Computed values

| Crystal | Space group | Case | Functional | Remark | Result |
|---|---|---|---|---|---|
| Heusler TiCo2Al | Fm-3m | (110) surface, 8.1 Å film | r2SCAN | - | net magnetization 0.36 μB per atom |
| tetragonal Ca1 Ge1 Ir2 Si1 (100) | I4mm | 6.2 Å thin film | PBEsol | - | specific surface energy 1.86 J/m2 |
| monoclinic La1 O3 Ti1 (001) | C2/m | 17.5 Å thin film | r2SCAN | - | specific surface energy 1.52 J/m2 |
| triclinic As1 In6 Sb5 | P-1 | S substituting for Sb (S_{Sb}) (site 3 of 3), site fraction 1/10 | HISS | - | density of states N(E) averaged over approximately E_F ± 0.4 eV 0.398 states/eV per atom |
| monoclinic Ca3 La3 Pd4 | C2 | neutral antisite La on the Pd sublattice (La_{Pd}) (site 3 of 3), pure-element reservoirs, 30-atom supercell | r2SCAN+SOC | doubtful: it includes the strain energy of another functional's geometry | E_form 2.88 eV |
| monoclinic Mo8 Ti1 | C2/m | - | HSE06 | - | theoretical E_g 0.00 eV |
| tetragonal C1 Hf1 N3 Zr3 (110) | P4mm | 6.9 Å thin film | PBEsol | - | work function 2.54 eV |
| monoclinic Al4 N3 P1 | Pm | Sb substituting for P (Sb_{P}), site fraction 1/4 | PBEsol | - | theoretical widest band gap in the vicinity of the Fermi level 0.864 eV; theoretical electronic gap between occupied and empty levels 0.071 eV |
| Pb8 S4 Se1 Te3 | - | 2D form | LDA | doubtful | electron affinity 3.43 eV |
| NpSn3 | P4/mmm | Ca substituting for Np, 1 in 8 | SOGGA11 | doubtful: it includes the strain energy of another functional's geometry | substitution energy E_sub -2.35 eV |
| triclinic Br5 Cl1 K1 Na2 Y1 | P1 | - | PET-MAD-S 1.6 (machine-learned potential) | - | E_f -2.15 eV per atom |
| trigonal Ga1 H1 Rb1 Sb1 (11-20) | P3m1 | 10.9 Å thin film | HSE06 | - | specific surface energy 0.36 J/m2 |
| tetragonal Pt1 Ta1 | P4/mmm | - | PBEsol | - | volume per atom 15.9 Å3/atom |
| Ta2MnFe | Fm-3m | (110) surface, 4.3 Å film | r2SCAN | - | specific surface energy 2.59 J/m2 |
| tetragonal Ir2 Ru1 W3 | P4/mmm | - | r2SCAN | - | density of states N(E) averaged over approximately E_F ± 0.2 eV 0.595 states/eV per atom |
| tetragonal ordered FeGe₀.₅Si₀.₅ (110) | P4/mmm | 3.9 Å thin film | PET-OMat-S (machine-learned potential) | - | specific surface energy 1.21 J/m2 |